DFT results

Y in place of Hf at the 180° domain wall on (010) in polar orthorhombic (Pca21) HfO2, with the tetragonal pattern reversed and the polar layers in register, which is locally Pbca, at -2% biaxial strain across the polar axis, charge -1, defect at (0, 0, 0) of the non-polar parent's cell, one defect per 52 Å² of wall by LDA on r2SCAN+rVV10 geometries (remark: not checked against measurements; uncorrected for its images' field, which can attract the wall) -> Eb to the domain wall (positive if attractive) 0.033 eV, absolute value of the defect energy difference between the two domains 0.000 eV
La in place of Hf paired with a vacancy of O at the 180° domain wall on (010) in polar orthorhombic (Pca21) Hf0.5Zr0.5O2, with the tetragonal pattern reversed and the polar layers in register, which is locally Pbca, cations ordered in planes that alternate along c, charge +1, defect at (0, 0, 0) and (0.25, -0.25, 0.25) of the non-polar parent's cell, 3-fold O site, one defect per 53 Å² of wall by PBEsol on r2SCAN+rVV10 geometries (remark: not checked against measurements; the defect's form is only metastable; a lower form, in which an atom hops or much of the host moves, isn't counted; uncorrected for its images' field, which can attract the wall) -> Eb to the domain wall (positive if attractive) 0.066 eV